Crystal, Case, Functional, Remark, "In 1s binding energy shift without final-state effects, relative to the In average in the defect-free film [eV]", "In 1s binding energy shift in the initial-state approximation, relative to the same atom without the defect [eV]"
amorphous InGaZnO4 of low density (5.53 g/cm³), "In atom (bonded to 5 O; 3.46 Å from the defect) at interstitial H (charge -1; as H on metal; nearest metals In at 1.8 Å, In at 2.1 Å, Zn at 2.9 Å, In at 3.4 Å and In at 3.5 Å)", r2SCAN, "not checked against measurements; a learned potential made the glass; usually not the lowest form at this charge; without the cell's charged background, about 0.2 eV higher per unit of positive charge; with the core hole its sign may differ", -0.11, -0.04